DFT results

r2SCAN+rVV10//rev-vdW-DF2 gives the surface step Al(Me-amd)(C$_2$H$_5$)$_2$* → Al(C$_2$H$_5$)$_2$* + Me-amd* on the Al/Ni-terminated NiAl(110) surface (Me-amd: N,N'-dimethylacetamidinate) (remark: this method puts whole depositions too far uphill) a Δ$_r$E for separately adsorbed species of 0.12 eV. PBEsol ΔSCF on r2SCAN+rVV10 geometries gives an O atom (bonded to Ru) of intact adsorbed RuO4 on (111) surface of iridium with 25% of its fcc hollows occupied by oxygen in a 2×2 superstructure (adsorbed at a surface density of 0.98 × 10¹⁴ per cm²) (remark: its lab check passed, but had no case like this; a bond of the surface opens) an O 1s core-level binding energy relative to E$_F$ (calibrated against one experimental peak) of 529.55 eV. ωB97M-V//ωB97X-D3(BJ) predicts that gaseous CHFCN (remark: not checked against measurements) has an adiabatic ionization energy of 9.80 eV. PBEsol on HSE06 geometries predicts that interstitial Hf in diamond cubic Si (space group Fd-3m) (charge +2, spin 1, about C3v symmetry) (remark: the ground state is unsure) has an integrated spin density summed over all Hf sites of 0.36 electrons and an integrated spin density summed over all Si sites of 1.64 electrons. hybrid DFT (HSE06) predicts that cobalt incorporated on the gallium sublattice in ZnGaInO$_4$ (space group P2/m) (Ga and Zn ordered in rows, charge +1, spin 3/2, about Cs symmetry, nucleus: O with 1 Ga at 1.93 Å, 1 Co at 1.96 Å and 2 Zn at 2.03 Å, 1.96 Å from the atom with the most spin) (remark: the ground state is unsure) has an isotropic ¹⁷O HFCC of -1.79 MHz, a ¹⁷O anisotropic hfi parameter (A∥ − a)/2 of 3.72 MHz, a quadrupolar coupling constant χ of oxygen-17 of -3.67 MHz, a η of 0.61, a ∫(ρ↑ − ρ↓) dV over the atom's Voronoi cell of -0.074 electrons and a net p-electron spin within the atom's projector augmented-wave sphere of -0.065 electrons. ωB97X-D3(BJ) gives gaseous C6H5Cl (name: chlorobenzene) an internuclear distance of the C–Cl bond of 1.735 Å, a carbon-carbon bond distance of 1.387 Å and an internuclear distance of the C–H bond of 1.083 Å. ωB97M-V/SMD//B3LYP-D4 with 12 explicit outer waters gives [SiF$_6$]2− in water (oct., spin mult. 1) a summed IAO partial charge of the outer waters of -0.31 e. r2SCAN-D4//ωB97X-D3(BJ) gives the gas-phase dissociative ionization e⁻ + Sn(OtBu)4 → Sn(OtBu)3 + OtBu⁺ (rearranged) + 2 e⁻ (remark: not checked against measurements) a minimum energy thermochemically required for the reaction at 0 K of 8.98 eV. RPBE//rev-vdW-DF2 gives the reaction of adsorbed Si$_3$H$_8$ with adsorbed Cl to form adsorbed SiH$_3$SiH$_2$SiH$_2$ and adsorbed HCl on the Si-terminated (10$\bar{1}$2) facet of NbSi$_2$ (remark: not checked against measurements) a Δ$_r$E for separately adsorbed species of 0.57 eV. r2SCAN with spin–orbit coupling + Boltzmann transport with a constant mean free path predicts that Ag$_2$BaGe$_2$ (space group I4/mmm) (r2SCAN-relaxed structure) (remark: not checked against measurements) has a [ρ(B) − ρ(0)]/ρ(0) (orbital, B ⊥ J, mean of three axes, Bλ = 100 T nm) of 0.67 %, a [ρ(B) − ρ(0)]/ρ(0) (orbital, B ⊥ J, mean of three axes, Bλ = 1000 T nm) of 25 %, an orbital Δρ/ρ (B ∥ I, three-axis average, Bℓ = 100 T nm) of 0.27 % and an orbital Δρ/ρ (B ∥ I, three-axis average, Bℓ = 1000 T nm) of 10 %. transition-state theory on optB88-vdW//r2SCAN+rVV10 gives the reaction C4H9S* + H2 → BuSH + H* at a full inhibitor layer of butanethiol (bound by BuSH → C4H9S* + ½ H2; 6.1 per nm²) on clean Cu(111) (cell footprint 1.48 nm², gas pressure set to 10 Pa) (remark: r2SCAN+rVV10 missed its lab check on layers' densities and losses; a higher saddle may lie on the way) a base-10 logarithm of the reverse rate coefficient in s⁻¹ at 250 °C of 9.7 and a log10 of the reactive sticking coefficient at 250 °C of -13.8. RPBE on r2SCAN geometries gives Ta on Ti's site in TiAl3 (space group I4/mmm) (remark: not checked against measurements) a dissolution energy of Ta with elemental bulk Ta and Ti as reference states of 0.22 eV. DFT (r2SCAN) gives F on O's site in amorphous In-Ga-Zn oxide (In:Ga:Zn = 2:3:1) (charge -1, as a fluoride ion, with two electrons trapped near it, with F bonded to In at 2.20 Å, In at 2.25 Å) (remark: a learned potential made the glass; in a larger cell the conduction band may take its electrons) a highest harmonic vibrational frequency of the defect atoms (host fixed) of 312 cm⁻¹ and a QTAIM charge of that F atom of -0.80 e. ωB97M-V//r2SCAN+rVV10 gives the reaction C4H12NSi* + H2O → C4H13NOSi + H* at a full inhibitor layer of bis(dimethylamino)dimethylsilane (bound by SiMe2(NMe2)2 + H* → SiC4H12N* + C2H7N; 3.1 per nm²) on amorphous Ta2O5 with 4.7 OH per nm² (1.27 nm² cell) (remark: r2SCAN+rVV10 missed its lab check on layers' densities and losses; a higher saddle may lie on the way; one patch of a glass that a learned potential made; the slab has a lower form) a barrier height measured from the adsorbed state of 1.76 eV and an energy of the transition state with respect to the separated reactants of 0.99 eV. hybrid DFT (HSE06) predicts that antimony incorporated on the phosphorus sublattice in zinc-blende AlP (space group F$\bar{4}$3m) has a d$_{NN}$(Sb–Al) at q = +1 of 2.58 Å, a displacement of Sb from the lattice site in charge state +1 of 0.07 Å, a d$_{NN}$(Sb–Al) at q = 0 of 2.55 Å and a displacement of Sb from the lattice site in charge state 0 of 0.00 Å. ωB97M-V/SMD//B3LYP-D4 with no outer waters predicts that [Ga(H$_2$O)$_6$]³⁺ + CN⁻ ⇌ [Ga(CN)(H$_2$O)$_5$]²⁺ + H$_2$O in water (ligand, in any protonation state: cyanide) (remark: this method missed its lab check; the method's mean absolute error on like measurements is 8.1 log units) has a decadic logarithm of the complexation constant at 25 °C of 13.5 and a Δ$_r$G⦵(25 °C) of -77.3 kJ/mol. r2SCAN+rVV10//rev-vdW-DF2 predicts that cleavage of iodine from surface-bound SiI$_2$N(CH$_3$)$_2$, with SiIN(CH$_3$)$_2$ and I both staying adsorbed, on tetragonal WSi$_2$(112) terminated by silicon (remark: not checked against measurements) has a Δ$_r$E for separately adsorbed species of -0.31 eV. CCSD(T)//ωB97X-D3(BJ) predicts that the process ZrClBr$_2$(g) + e⁻ → ZrBr$_2$(g) + Cl⁺(g) + 2e⁻ (remark: not checked against measurements) has a minimum energy thermochemically required for the reaction at 0 K of 18.15 eV. PBEsol ΔSCF on r2SCAN+rVV10 geometries predicts that a surface Ru atom (bonded to O and 9 Ru, and to 2 C and Ru of the adsorbate; 1.0 Å below the adsorbate-free surface's top heavy atom; one of 3 alike) beside intact adsorbed tricarbonyl(1,3-cyclohexadiene)ruthenium on Ru(0001) with one hcp-bound O atom per four top-layer Ru atoms (2×2 periodicity) (adsorbed at a surface density of 0.99 × 10¹⁴ per cm²) (remark: its lab check passed, but had no case like this) has a Ru 3d5/2 core-level binding energy relative to E$_F$ (calibrated against one experimental peak) of 280.20 eV and a ruthenium 3d5/2 core-electron binding energy shift (ΔCEBE) from the same level in the substrate of 0.21 eV. transition-state theory on HSE06-D3(BJ)//r2SCAN+rVV10 predicts that the reaction [C4H9O3P]H* + Hf(NMe2)4 → [C4H9O3P]Hf(NMe2)3* + HNMe2 (Hf(NMe2)4 = tetrakis(dimethylamido)hafnium) at a full inhibitor layer of butylphosphonic acid (bound by BuPO3H2 + OH* → PC4H10O3* + H2O; 0.7 per nm²) on methylated amorphous SiO2 (a model of SiOCH), with 2.8 Si-CH3 and 1.4 OH per nm² (1.45 nm² cell, gas at 10 Pa) (remark: not checked against measurements; from a constrained structure, not a true saddle; one patch of a glass that a learned potential made; the slab may have a lower form; with estimated vibrations) has a log10 of the net rate per site in s⁻¹ at 150 °C, ignoring competing reactions of 4.1, a log10 of the net rate per site in s⁻¹ at 250 °C, ignoring competing reactions of 3.9 and a log10 of the net rate per site in s⁻¹ at 350 °C, ignoring competing reactions of 2.9. RPBE//r2SCAN+rVV10 gives the reaction ZnEt2 → ZnC2H5* + C2H5* (ZnEt2 = diethylzinc) on clean Mo(110) (1.12 nm² supercell) (remark: not checked against measurements) a reaction energy before product desorption, relative to the separated reactants of -1.14 eV. PBE0-D3(BJ)//ωB97X-D3(BJ) gives the gas-phase ion-pair formation e⁻ + TiCp(OMe)3 → TiCp(OMe)2⁺ + OCH3⁻ + e⁻ (remark: not checked against measurements) a minimum energy thermochemically required for the reaction at 0 K of 8.36 eV. r2SCAN-D4//ωB97X-D3(BJ) gives the gas-phase dissociative ionization e⁻ + SiF(NMe2)3 → Si(NMe2)3 + F⁺ + 2 e⁻ (remark: not checked against measurements) a minimum energy thermochemically required for the reaction at 0 K of 24.34 eV. rev-vdW-DF2 on r2SCAN+rVV10 geometries gives one Ar atom in amorphous Si3N4 (at one cell's lowest site, centred 2.69 Å from the nearest atom of the undisturbed glass, closest contact Ar to N 2.77 Å) (remark: not checked against measurements; a learned potential made the glass) a solution energy E$_{sol}$ (gas-phase reference, negative = bound) of 0.99 eV.